2H-WSe2 (P63/mmc) / r²SCAN + spin-orbit coupling (remark: The undoped crystal's own electrons and holes change the coefficient by 10 μV/K or more up to 10¹⁸ per cm³ at 900 K, and the second set's often at heavier doping and lower temperature too. Those values hang on the gap, and on giving electrons and holes the same relaxation time. r2SCAN usually makes a gap too narrow. HSE06 gives these bands a gap of 1.40 eV) / undoped Seebeck coefficient with scattering by density of states (600 K) 304 μV/K / undoped Seebeck coefficient with scattering by density of states (900 K) 202 μV/K
CsLuCdTe3 (Cmcm, No. 63) / r²SCAN + spin-orbit coupling / undoped Seebeck coefficient with scattering by density of states (900 K) 134 μV/K
TlPt2Se3 (P-3m1, No. 164) / HSE06 + spin-orbit coupling / undoped Seebeck coefficient with scattering by density of states (600 K) 492 μV/K / undoped Seebeck coefficient with scattering by density of states (900 K) 302 μV/K
K2NiAs2 (Cmcm) / HSE06 + spin-orbit coupling / undoped Seebeck coefficient with scattering by density of states (900 K) -784 μV/K
Sr2VN3 (C2/c, No. 15) / r²SCAN + spin-orbit coupling / undoped Seebeck coefficient with scattering by density of states (900 K) -791 μV/K
naldrettite (Pd2Sb) / r²SCAN + spin-orbit coupling (remark: The undoped crystal's own electrons and holes change the coefficient by 10 μV/K or more up to 10²¹ per cm³ at 300 K, up to 10²¹ at 600 K and up to 10²¹ at 900 K, and the second set's often at heavier doping and lower temperature too. Those values, of which some even have their sign reversed, hang on the overlap, and on giving electrons and holes the same relaxation time. HSE06 gives these bands no gap) / undoped Seebeck coefficient with scattering by density of states (300 K) -4 μV/K / undoped Seebeck coefficient with scattering by density of states (600 K) -11 μV/K / undoped Seebeck coefficient with scattering by density of states (900 K) -15 μV/K
spinel HgIn2S4 / r²SCAN + spin-orbit coupling (remark: The undoped crystal's own electrons and holes change the coefficient by 10 μV/K or more up to 10¹⁹ per cm³ at 900 K, and the second set's often at heavier doping and lower temperature too. Those values hang on the gap, and on giving electrons and holes the same relaxation time. r2SCAN usually makes a gap too narrow. HSE06 gives these bands a gap of 1.42 eV) / undoped Seebeck coefficient with scattering by density of states (600 K) -655 μV/K / undoped Seebeck coefficient with scattering by density of states (900 K) -398 μV/K
LaAlTe2 (Pm, No. 6) / HSE06 + spin-orbit coupling / undoped Seebeck coefficient with scattering by density of states (300 K) 847 μV/K / undoped Seebeck coefficient with scattering by density of states (600 K) 418 μV/K / undoped Seebeck coefficient with scattering by density of states (900 K) 274 μV/K
PbFCl-type NdSeF / DFT-HSE06 / undoped Seebeck coefficient with scattering by density of states (900 K) -853 μV/K
beta-AuSe (C2/m, No. 12) / r²SCAN + spin-orbit coupling (remark: The undoped crystal's own electrons and holes change the coefficient by 10 μV/K or more up to 10²⁰ per cm³ at 300 K, up to 10²⁰ at 600 K and up to 10²⁰ at 900 K, and the second set's often at heavier doping and lower temperature too. Those values, of which some even have their sign reversed, hang on the overlap, and on giving electrons and holes the same relaxation time. r2SCAN can close a real gap. HSE06 gives these bands a gap of 0.15 eV) / undoped Seebeck coefficient with scattering by density of states (300 K) -82 μV/K / undoped Seebeck coefficient with scattering by density of states (600 K) -80 μV/K / undoped Seebeck coefficient with scattering by density of states (900 K) -76 μV/K
Ca4BiSbO (I4mm, No. 107) / r²SCAN + spin-orbit coupling (remark: The undoped crystal's own electrons and holes change the coefficient by 10 μV/K or more up to 10¹⁸ per cm³ at 900 K, and the second set's often at heavier doping and lower temperature too. Those values hang on the gap, and on giving electrons and holes the same relaxation time. r2SCAN usually makes a gap too narrow. HSE06 gives these bands a gap of 1.09 eV) / undoped Seebeck coefficient with scattering by density of states (600 K) -231 μV/K / undoped Seebeck coefficient with scattering by density of states (900 K) -187 μV/K
Na2AgAs (Cmcm, No. 63) / HSE06 + spin-orbit coupling / undoped Seebeck coefficient with scattering by density of states (600 K) -744 μV/K / undoped Seebeck coefficient with scattering by density of states (900 K) -581 μV/K